{"formula": "Ti diffusion in bulk Ru", "xc": "RPBE", "remark": "the same calculation in r2SCAN missed its lab check", "migration energy of the substitutional titanium–ruthenium vacancy complex [eV]": 2.13}